1. Y adatom on freestanding monolayer 1T-PtSe2: r2SCAN+rVV10 (remark: depends on the cell's size; the same atoms are lower as another defect; not checked against measurements) formation energy when neutral (from hcp Y) -0.67 eV
2. WS2 (2H, freestanding monolayer, 2% biaxial compression) with C in place of one S atom: r2SCAN+rVV10 (remark: a lower bound, as the guest's own compounds aren't counted; not checked against measurements) formation energy when neutral (W-rich, with C from graphite) 2.56 eV, formation energy when neutral (S-rich, with C from graphite) 3.81 eV
3. Si-for-Se substitution in a freestanding monolayer of GaSe: r2SCAN+rVV10 (remark: a lower bound, as the guest's own compounds aren't counted; not checked against measurements) formation energy when neutral (Ga-rich, with Si from diamond-structure Si) 1.81 eV, formation energy when neutral (Se-rich, with Si from diamond-structure Si) 3.07 eV
4. Fe on W's site beside O on Se's site in free-standing monolayer 2H-WSe2: HSE (remark: a hybrid suits the metal reservoir poorly; not checked against measurements) formation energy when neutral (from bcc Fe, O2 gas, bcc W and solid Se) 1.14 eV